CFCOH adsorbed on the Ru(0001) surface; optB88-vdW//rev-vdW-DF2 (remark: the same calculation in rev-vdW-DF2 missed its lab check); chemisorption or physisorption energy (negative if bound): -4.35 eV; E_form using H₂O, CH₄, HF and H₂ gases as references: 2.72 eV
MeOH adsorbed on Si(110), with one H on each top Si atom, coverage 0.80 per nm², intact; rev-vdW-DF2//r2SCAN+rVV10 (remark: not checked against measurements); E_slab+ads − E_slab − E_ads,free: -0.20 eV
CO₂/RuAl(100) (Al-terminated); optB88-vdW//rev-vdW-DF2 (remark: the same calculation in rev-vdW-DF2 missed its lab check); chemisorption or physisorption energy (negative if bound): -1.69 eV; energy of formation from H₂O(g), CH₄(g) and H₂(g): 0.18 eV
clean beta-phase Ga₂O₃(010) substrate after TiCl₄ adsorption, coverage 0.73 per nm², intact; RPA+rSE@PBEsol//r2SCAN+rVV10 (remark: not checked against measurements; partly dissociated, with a bond stretched by over 18%; the surface is metastable, as it has a lower form; a bond of the surface opens); E_slab+ads − E_slab − E_ads,free: -3.50 eV